DFT results

According to r2SCAN+rVV10, cubic ordered Mg₀.₇₅Cd₀.₂₅Se (Pm3̄m) has a bulk modulus B0 of 70 GPa.
At the hybrid DFT (HSE06) level, monoclinic RbKCO₃ (P2₁/c) shows a mean atomic volume of 16.9 Å³ per atom.
At the DFT (r2SCAN) level, orthorhombic CaHfO3 (Pnma) (remark: no self-trapped carrier was found) shows an electron self-trapping energy of 0.00 eV and a self-trapping energy of a metal- or metalloid-centered electron polaron of 0.00 eV.
At the DFT (r2SCAN) level, the (103) surface of orthorhombic LaRh₅Si₂ (Immm) shows a workfunction of 4.27 eV.
At the r2SCAN+rVV10 level, monoclinic InSbTe₄ (C2/m) shows a mean atomic volume of 31.0 Å³ per atom.
According to RPBE, the (110) surface of cubic La₄Ir₆O₁₉ (I23) has an Ead of H using RPBE of -1.08 eV, a DFT-RPBE CH₃ adsorption energy of 0.24 eV and a RPBE ΔΔE_ads (H − CH₃) of -1.33 eV.
At the DFT (r2SCAN) level, CuGeAsSe (R3m) shows a ρ_calc of 5.54 g/cm3, a formation energy with respect to competing phases of -4 meV atom⁻¹, an atomisation energy per atom of 3.48 eV per atom and a DOS at EF of 0.12 per eV per atom.
At the r2SCAN+rVV10, averaged at 300 K level, α-LiAlO₂ shows a direction-averaged hole mass of 1.87 mₑ.
At the DFT (r2SCAN) level, rhombohedral RbZn₄P₃ (R3̄m) shows a bulk modulus B0 of 56 GPa.
According to DFT (r2SCAN), the (112̄0) surface of trigonal W₂Al (P3̄m1) (remark: on (11−20), next to W, at a higher saddle than the lowest, with the bond at 1.85 Å) has a r2SCAN saddle-point energy for N₂ dissociation of -0.646 eV.
At the the study of adsorption in HSE06 (starting from r2SCAN's structures) level, the (010) surface of orthorhombic Sc₂SiS (Cmcm) shows an E_ads(H) from HSE06 of 0.44 eV.
According to DFT (r2SCAN), the (102) surface of tetragonal La₂O₂Te (I4/mmm) has a γ_surf of 0.77 J m⁻².
At the DFT (PBEsol) level, the (111) surface of tetragonal VNi₂Ir (P4/mmm) (spin-paired calculation) shows a workfunction of 5.29 eV.
According to r2SCAN, of the electrons alone, at long wavelengths, hexagonal AuScO₂ (P6₃/mmc) has a birefringence δ of 0.265 and an optical refractive index of 2.572.
At the DFT (r2SCAN) level, hexagonal LaPdPb (P6̄2m) shows a bulk modulus B0 of 81 GPa.
At the DFT-LDA level, Heusler Ni₂NbSn shows a magnetic moment per atom of 0.00 μB per atom.
At the r2SCAN, harmonic level, trigonal MgZrN₂ (P3m1) shows a lowest optical phonon frequency ω_opt(Γ) in r2SCAN (< 0 if imaginary) of 152 cm-1, a largest vibrational wavenumber at the Brillouin-zone centre (r2SCAN, LO shift omitted) of 675 cm-1, a lowest cell-doubling phonon frequency (r2SCAN, negative if imaginary) of 55 cm-1, a max. imag. phonon freq. (r2SCAN, listed as negative, 0 if none) of 0 cm-1, an upper limit of the r2SCAN phonon spectrum of 751 cm-1 and an average phonon frequency (r2SCAN) of 380 cm-1.
At the DFT (r2SCAN) level, tetragonal Sc₃MgAg₄ (P4/mmm) (face: (0 0 1)) shows an E_surf of the energetically most favourable (001) termination of 0.77 J m⁻² and a WF of the (001) termination with the lowest surface energy of 3.44 eV.
According to r2SCAN+rVV10, without spin-orbit coupling, averaged at 300 K, over all directions, alpha-Ge₃N₄ has a direction-averaged hole mass of 1.47 mₑ.
According to DFT (r2SCAN), TiNb4C4 (C2/m) has an enthalpy of formation of -0.77 eV per atom.
According to DFT (r2SCAN), the (111) surface of monoclinic LiSr₂Fe₂N₃ (C2/c) (remark: may be polar) has a γ_surf of 0.78 J m⁻².
At the DFT (r2SCAN) level, the (100) surface of tetragonal Sc₉Sb₅O₅ (P4/n) shows a ΔE_ads of undissociated H₂ at the r²SCAN level of -0.24 eV.
At the r2SCAN+rVV10 level, triclinic CuZn₃InS₅ (P1) shows an enthalpy of formation of -0.83 eV per atom.
At the r2SCAN+rVV10 level, Ta2V3Ru (P63/mmc) shows a shear modulus G of 88 GPa and an E of 236 GPa.
At the DFT (r2SCAN) level, wolframite-type ScTaO₄ shows a magnetic moment per atom of 0.00 μB per atom.
According to DFT (r2SCAN), tetragonal PrNi₅B₂ (P4/mmm) has a ρ_calc of 7.27 g/cm3, a formation energy with respect to competing phases of 276 meV atom⁻¹ and a DOS at EF of 0.51 per eV per atom.
According to DFT (r2SCAN), triclinic LaIn₁₇Al₆O₃₆ (P1) has a mean atomic volume of 12.0 Å³ per atom.
At the r2SCAN+rVV10 level, tetragonal ordered CaTe₀.₅S₀.₅ (I4̄2d) shows a magnetic moment per atom of 0.00 μB per atom.
According to r2SCAN+rVV10, trigonal LuMgCuAs₂ (P3m1) has a mean atomic volume of 19.6 Å³ per atom.
According to DFT (r2SCAN), the point defect Hᵢ in orthorhombic Ta₃W (Immm) has a binding energy Eb of one inserted H atom of 0.27 eV, a relaxation volume Ω_rel of an interstitial hydrogen atom of 2.5 Å^3 and a net cell magnetic moment change ΔM for one added H atom of 0.00 μB.
At the DFT (r2SCAN) level, cubic Cd₆MnO₈ (Fm3̄m) shows a shear modulus G of 51 GPa and an E of 136 GPa.
According to r2SCAN+rVV10, trigonal Li₃CeBi₂ (P3̄m1) has a bulk modulus B0 of 40 GPa.